Relaxed structures from a DFT study of the recoil ejection of F from the surface of aminated monoclinic HfO2(001), with 3.8 bridging NH2 and 3.8 bridging OH per nm², then modified (added HF: 0.9 per nm²)

They can include metastable forms, forms that only their symmetry keeps from distorting, and reference structures, such as a clean host or a free molecule. Many lattices were held, and may come from another functional. Learned potentials proposed many of the starting structures, and made any amorphous part.

A slab (1 F, 25 H, 32 Hf, 8 N and 64 O atoms), relaxed in r2SCAN with the first 40 atoms held:
130
Lattice="10.179 0 0 0 10.3684 0 0 0 27" pbc="T T F"
H 9.373 1.047 2
H 4.284 1.05 2.001
H 4.287 6.232 2
H 9.374 6.232 2.001
H 3.098 2.048 2.49
H 8.188 2.046 2.488
H 3.101 7.231 2.486
H 8.187 7.23 2.488
N 3.767 1.36 2.815
N 8.857 1.359 2.814
N 3.769 6.543 2.813
N 8.856 6.543 2.815
O 4.429 3.962 3.258
O 9.518 3.962 3.258
O 4.428 9.146 3.258
O 9.518 9.146 3.258
H 0.518 0.019 3.366
H 5.608 0.019 3.365
H 0.519 5.203 3.365
H 5.607 5.203 3.369
O 1.145 0.739 3.639
O 6.234 0.739 3.64
O 1.146 5.925 3.638
O 6.234 5.923 3.642
Hf 2.993 4.974 4.156
Hf 8.082 4.974 4.157
Hf 2.992 10.159 4.157
Hf 8.082 10.158 4.157
Hf 5.071 2.413 4.382
Hf 10.161 2.412 4.382
Hf 5.071 7.597 4.382
Hf 10.16 7.596 4.382
O 1.775 3.385 4.637
O 6.864 3.384 4.637
O 1.775 8.568 4.637
O 6.864 8.569 4.637
O 3.574 1.24 5.471
O 8.664 1.239 5.47
O 3.574 6.424 5.47
O 8.663 6.423 5.471
O 4.028 3.897 5.783
O 9.121 3.895 5.772
O 4.03 9.082 5.783
O 9.121 9.079 5.771
O 0.786 1.691 6.311
O 5.879 1.68 6.302
O 0.786 6.874 6.311
O 5.878 6.865 6.3
Hf 7.542 2.783 6.643
Hf 7.541 7.969 6.647
Hf 2.459 2.774 6.653
Hf 2.459 7.961 6.651
Hf 4.706 0.232 7.112
Hf 9.805 0.215 7.094
Hf 4.7 5.418 7.105
Hf 9.801 5.404 7.096
O 1.338 4.308 7.345
O 1.343 9.497 7.341
O 6.39 4.286 7.367
O 6.397 9.477 7.371
O 3.138 1.347 8.047
O 8.229 1.335 8.027
O 3.137 6.532 8.041
O 8.228 6.524 8.025
O 8.69 3.842 8.329
O 8.7 9.032 8.329
O 3.625 3.863 8.382
O 3.631 9.049 8.374
O 0.353 0.857 8.97
O 5.469 0.927 8.967
O 0.35 6.043 8.969
O 5.47 6.113 8.95
Hf 2.052 4.947 9.27
Hf 7.149 4.966 9.263
Hf 2.056 10.128 9.274
Hf 7.169 10.163 9.277
Hf 9.326 2.345 9.676
Hf 4.289 2.389 9.729
Hf 9.332 7.544 9.682
Hf 4.299 7.58 9.717
O 0.878 3.441 9.948
O 0.902 8.6 9.926
O 5.984 8.704 10.046
O 5.959 3.529 10.065
O 2.734 1.24 10.61
O 7.841 1.227 10.611
O 2.763 6.417 10.598
O 7.852 6.387 10.596
O 8.297 3.881 10.922
O 8.314 9.088 10.929
O 3.159 3.933 11.041
O 3.176 9.116 11.022
O 5.037 1.733 11.642
O 10.105 1.672 11.612
O 10.113 6.848 11.618
O 5.096 6.909 11.608
Hf 1.567 2.791 11.866
Hf 1.587 7.933 11.853
Hf 6.671 2.908 11.994
Hf 6.685 8.127 11.965
Hf 8.997 5.277 12.208
Hf 9.061 0.115 12.301
Hf 3.801 0.296 12.272
Hf 3.849 5.484 12.26
O 0.604 9.456 12.614
O 0.542 4.288 12.669
O 5.535 4.394 12.713
O 5.523 9.575 12.673
H 6.652 0.499 13.117
O 7.42 6.455 13.148
O 7.34 1.217 13.152
O 2.6 1.681 13.199
H 6.707 5.77 13.174
O 2.709 6.903 13.17
F 8.037 9.003 13.419
N 8.076 3.839 13.591
H 8.765 3.16 13.902
H 3.168 3.341 14.133
H 3.235 8.469 14.06
N 3.141 4.37 14.196
N 3.303 9.492 14.234
H 0.583 1.056 14.378
H 7.528 4.114 14.402
H 2.181 4.664 14.387
N 9.805 0.701 14.463
H 2.441 9.802 14.676
H 4.081 9.64 14.875
H 9.845 10.17 14.938
H 9.233 1.331 15.02
H 3.735 4.664 14.969
